DFT results

Q: What does r2SCAN meta-GGA give for W₂Hf₂C₃ [C2/m, monoclinic]?
A: The ⟨d⟩ from the W site to its 4 NNs is 2.129 Å.

Q: What does HSE06 hybrid DFT give for WMg₃N₄ [C2/m, monoclinic]?
A: The ⟨d⟩ from the W site to its 4 NNs is 1.880 Å.